Calculated properties

- Al(EtCp) adsorbed on Al-terminated NiAl(100): detailed balance with unit sticking on rev-vdW-DF2 (remark: this method missed its lab check on binding energies; an adsorbate's ring lies on the surface, and has nearly left its metal) log10 of the desorption rate constant in s⁻¹ (200 °C) -8.7, log10 of the desorption rate constant in s⁻¹ (300 °C) -3.8, log10 of the desorption rate constant in s⁻¹ (400 °C) -0.3
- C₂H₄ on η2-CuAl(001), Al/Cu termination, axes chosen so that b < c < a: detailed balance with unit sticking on rev-vdW-DF2 (remark: this method missed its lab check on binding energies) log10 of the desorption rate constant in s⁻¹ (200 °C) 2.6, log10 of the desorption rate constant in s⁻¹ (300 °C) 5.0, log10 of the desorption rate constant in s⁻¹ (400 °C) 6.7